Compound  Symmetry  Case  Functional  Remark  Result
vanadium aluminium carbide  No. 194  Ir_{C}  r2SCAN meta-GGA  not checked against measurements  Ir impurity formation energy, referenced to bulk Ir and diamond 5.43 eV
bare Si(100), with buckled dimers (p(2×2))  -  reaction SiH(NMe2)3 → SiH(NMe2)2* + NMe2* (dissociative adsorption), 1.18 nm² cell  RPBE//r2SCAN+rVV10  r2SCAN+rVV10 missed its lab check on barriers  barrier height ΔE‡ referenced to the adsorbed reactant state 0.45 eV; ΔE‡ relative to separated reactants 0.45 eV
hydroxylated monoclinic HfO2(-111), with 2.3 terminal OH and 2.3 bridging OH per nm²  -  ordered monolayer of the silanetriol C12H28O3Si (O-H* + R-Si(OH)3 → O-Si(OH)2R* + H2O, R = dodecyl), 2.29 molecules per nm², 1 per cell  rev-vdW-DF2  the silanes aren't cross-linked; protons moved, so the layer isn't quite the equation's product; includes a rearrangement of the surface  no. of gauche bonds in tails 0 per cell; ⟨N_bonds⟩ (molecule–surface) 2 per molecule; adsorbate–substrate bond distance r(Si–O) 1.64 angstrom; adsorbate–substrate bond distance r(O–Hf) 2.16 angstrom
GaAlAs2:Si (P-4m2, [Si] = 6.8×10²⁰ cm⁻³, 3.12% of As sites)  -  chemically ordered alloy, periodic neutral impurities, r2SCAN lattice of the undoped host, spin-orbit coupling neglected  r2SCAN meta-GGA  not checked against measurements  doping-induced energy shift of the bottom level of the split CB edge manifold 0.040 eV; spectral weight of the lowest CBM-derived level 86 %; shift with doping of the next-to-lowest level of the split conduction band minimum (CBM) 0.188 eV; spectral weight of the second-lowest CBM-derived level 11 %
aqueous conversion of [WF2(OH)2(H2O)2] (distorted octahedral, triplet) to [WF2(OH)2(H2O)] (trigonal bipyramidal, triplet)  -  mass-balanced with liquid-phase water  ωB97M-V/SMD//B3LYP-D4 with no outer waters  not checked against measurements  standard Gibbs energy difference (products − reactants) at 25 °C 18.4 kJ mol⁻¹
hydroxylated α-cristobalite SiO2(101) with 4.9 single silanols per nm²  -  reaction O-Ni(iPr-amd)* + H2S → O-Ni(SH)* + HiPr-amd (co-reactant's ligand exchange; following O-H* + Ni(iPr-amd)2 → O-Ni(iPr-amd)* + HiPr-amd; the grafted Ni is bonded to one O and one OH of the surface; iPr-amd = N,N'-diisopropylacetamidinato), A = 1.63 nm² per surface cell  transition-state theory on HSE06-D3(BJ)//r2SCAN+rVV10  r2SCAN+rVV10 missed its lab check on barriers; a lower path may exist; a spin crossing wasn't calculated; the reference surface isn't in its lowest form; the reference surface relaxed to a lower form  base-10 logarithm of the per-site rate (s⁻¹, per free site) of barrier crossing from the gas at 1 Torr and 100 °C -2.0; base-10 logarithm of the per-site rate (s⁻¹, per free site) of barrier crossing from the gas at 1 Torr and 200 °C -1.3; base-10 logarithm of the per-site rate (s⁻¹, per free site) of barrier crossing from the gas at 1 Torr and 300 °C -0.9; base-10 logarithm of the per-site rate (s⁻¹, per free site) of barrier crossing from the gas at 1 Torr and 400 °C -0.5; log10 of the surface reaction rate constant in s⁻¹, starting from the adsorbed state, at 100 °C 3.0; log10 of the surface reaction rate constant in s⁻¹, starting from the adsorbed state, at 200 °C 5.0
fully hydrogen-passivated diamond(111) surface, one H on every top C  -  C atom (in C3H9Si; bonded to 3 H and Si; one of 3 alike) of the adsorbed product of the step C-H* + SiMe3(NMe2) → C-SiMe3* + HNMe2, adsorption density 1.14 nm⁻²  PBEsol ΔSCF on r2SCAN+rVV10 geometries  not checked against measurements; the product may have lower forms  ΔEB(C 1s) relative to C bound to one Si and 3 H in gaseous (CH3)3SiN(CH3)2 -1.33 eV
interstitial Rh in amorphous Hf2Si2O5N2  -  EF − E_VBM = Eg/2  r2SCAN meta-GGA  not checked against measurements; a learned potential made the glass  energetically favored charge state 0.00 e